Computed values

r2SCAN gives Sr3PbO4 (space group Pm-3m, No. 221) a calculated band gap of 1.9 eV.

HSE06 gives CsBS2 (space group Immm, No. 71) a calculated band gap of 3.7 eV.

r2SCAN predicts that VCoSi (space group Pnma, No. 62) has a calculated band gap of 0.1 eV.

HSE06 predicts that Lu2V2O7 (space group C2/m, No. 12) has a calculated band gap of 1.2 eV.

r2SCAN gives ErPt2Si (space group Pnma, No. 62) (remark: 4f levels left out) a calculated band gap of 0.0 eV.

HSE06 gives SbSe2 (space group C2/m, No. 12) a calculated band gap of 1.1 eV.

HSE06 gives CdI2-type VI2 (space group P-3m1, No. 164) a calculated band gap of 3.7 eV.

r2SCAN predicts that Na2UTiO6 (space group P2_1/c, No. 14) has a calculated band gap of 2.3 eV.